Crystal; Symmetry; Case; Method; Result
NaCuC2; P4/mmm; (110) surface, 7.9 Å film; PBEsol+D3(BJ); electron affinity 3.8 eV
Fr2LiYAt6; Fm-3m; Se substituting for At, 1 in 24; r2SCAN meta-GGA; "cell length a 12.35 angstrom; mean dopant–neighbour distance over the 2 closest atoms 2.573 angstrom; relative change in volume per atom -1.220 %"